formula & symmetry & functional & shear modulus G [GPa] & elastic modulus (E) [GPa] \\
\hline
CaAlGeH & P63mc & DFT (r2SCAN) & 46 & 109 \\